First-principles data

We ran DFT-PBEsol on TiNbN2 (Pmm2, orthorhombic) and found that its density of states within about 0.2 eV of the Fermi energy is 0.603 states/eV per atom, its average Fermi velocity is 2.877 10⁵ m/s, its Voigt–Reuss–Hill shear modulus is 185.7 GPa, its Young's modulus (Voigt–Reuss–Hill average) is 462.0 GPa, its isotropic Poisson ratio (VRH) is 0.244 and its longitudinal wave speed cL in a polycrystal is 8.886 km s⁻¹.

When HfTiMn3Fe (P63/mmc, hexagonal) is calculated with DFT-PBE, the net magnetization is 0.00 μB per atom.

When ordered Si0.5Ge0.25Sn0.25 (P-4m2, tetragonal) (+2.4% biaxial strain parallel to (001), zero out-of-plane strain) is calculated with DFT-PBE, the E_strain is 12.18 meV per atom and the average of the two in-plane principal stresses (tension taken as positive) is 3.031 GPa.

We ran DFT-PBE on TaNi3Cu3Ga (Pmmm, orthorhombic) (uniaxial [100] strain of -2.4%) and found that its atomic volume is 12.6 Å³ per atom.

When Mg2SnSiN4 (C2) (+1.2% biaxial strain in the (001) plane) is calculated with DFT (r2SCAN), the effective mass of electrons is 0.27 m₀.

When theta-Ga2Cu (P4/mmm) is calculated with rSCAN, the calculated bandgap energy is 0.00 eV.

When NiAs-type NiTe (P63/mmc) (-1.5% biaxial strain in the (0001) plane, other dimensions held) is calculated with DFT (LDA), the frequency of the lowest Γ-point optical mode (negative values denote imaginary frequencies) is 119.1 cm^-1.

We ran hybrid DFT (HSE06) on ordered Si0.5Ge0.5 (Imm2, orthorhombic) and found that its calculated min. direct gap is 1.796 eV.